DFT results

At the LAK on r2SCAN geometries level, an O atom (bonded to 1 In, 1 Ga and 2 Zn; to 1 In, 1 Ga and 1 Zn without the defect; 2.87 Å from the defect) at interstitial H (charge -1; as H on metal; nearest metals In at 1.9 Å, In at 2.1 Å, Ga at 3.1 Å, Zn at 3.3 Å and Zn at 3.5 Å) in InGaZnO4 (amorphous, low density, 5.24 g/cm³) (remark: such values missed their lab check; a learned potential made the glass; usually not the lowest form at this charge; the sign means little, as η is near 1) shows an electric quadrupole coupling constant C_Q of the O-17 nucleus of -2.38 MHz.
According to LAK on r2SCAN geometries, an O atom (bonded to 2 In and 1 Zn at 2.00 to 2.09 Å) in amorphous In-Ga-Zn oxide (In:Ga:Zn = 2:1:2) (defect-free, quenched sample 3) (remark: such values missed their lab check; a learned potential made the glass) has an electric quadrupole coupling constant C_Q of the O-17 nucleus of 4.30 MHz.
According to r2SCAN, an O atom (bonded to 3 Ga; 3.79 Å from the defect) at interstitial H (charge -1; as a hydroxyl; nearest metals Ga at 2.4 Å, In at 2.7 Å, In at 2.8 Å, Zn at 3.0 Å and In at 3.0 Å) in amorphous indium gallium zinc oxide with an atomic ratio of In:Ga:Zn = 1:1:2 (remark: such values missed their lab check; a learned potential made the glass; it may ionize in a larger cell; metals trap two of the electrons, and in HSE06 such forms are almost never as stable as charge +1; includes a lasting rearrangement of the glass) has an electric quadrupole coupling constant C_Q of the O-17 nucleus of 5.69 MHz and an electric-field-gradient (EFG) asymmetry η of 0.34.
At the r2SCAN level, an O atom (bonded to 2 In and 1 Ga at 1.92 to 2.11 Å) in amorphous indium gallium zinc oxide with an atomic ratio of In:Ga:Zn = 10:1:1 (quenched, defect-free, sample ID 2) (remark: such values missed their lab check; a learned potential made the glass) shows an electric quadrupole coupling constant C_Q of the O-17 nucleus of 3.33 MHz and an electric-field-gradient (EFG) asymmetry η of 0.52.
According to LAK on r2SCAN geometries, an O atom (bonded to 1 In, 1 Ga and 1 Zn; 1.55 Å from the defect) at interstitial H (charge +1; as a hydroxyl; nearest metals Ga at 2.3 Å, Zn at 2.5 Å, In at 2.7 Å, Ga at 2.7 Å and Zn at 2.8 Å) in amorphous In-Ga-Zn oxide (In:Ga:Zn = 2:1:1) (remark: such values missed their lab check; a learned potential made the glass; the sign means little, as η is near 1) has an electric quadrupole coupling constant C_Q of the O-17 nucleus of -2.17 MHz.
According to r2SCAN, an O atom (bonded to 2 In and 2 Zn; 3.35 Å from the defect) at an O vacancy holding one H (charge +1; as H on metal; the missing O was bonded to 2 In and 1 Zn; nearest metals In at 2.1 Å, In at 2.1 Å, Zn at 2.2 Å, In at 3.2 Å and Zn at 3.2 Å) in amorphous In-Ga-Zn oxide (In:Ga:Zn = 5:1:3) (remark: such values missed their lab check; a learned potential made the glass) has an electric quadrupole coupling constant C_Q of the O-17 nucleus of 2.27 MHz and an electric-field-gradient (EFG) asymmetry η of 0.77.
According to LAK on r2SCAN geometries, an O atom (bonded to 1 In, 2 Ga and 1 Zn at 1.90 to 2.51 Å) in amorphous indium gallium zinc oxide with an atomic ratio of In:Ga:Zn = 4:2:3 (quenched, defect-free, sample ID 2) (remark: such values missed their lab check; a learned potential made the glass) has an electric quadrupole coupling constant C_Q of the O-17 nucleus of 2.10 MHz.
According to r2SCAN, an O atom (bonded to 1 In and 2 Ga; 3.95 Å from the defect) at interstitial H (charge -1; as a hydroxyl; nearest metals Zn at 2.5 Å, Ga at 2.6 Å, Zn at 2.6 Å, Zn at 2.6 Å and In at 2.7 Å) in amorphous indium gallium zinc oxide with an atomic ratio of In:Ga:Zn = 3:1:2 (remark: such values missed their lab check; a learned potential made the glass; it may ionize in a larger cell; metals trap two of the electrons, and in HSE06 such forms are almost never as stable as charge +1; includes a lasting rearrangement of the glass) has an electric quadrupole coupling constant C_Q of the O-17 nucleus of 6.16 MHz and an electric-field-gradient (EFG) asymmetry η of 0.18.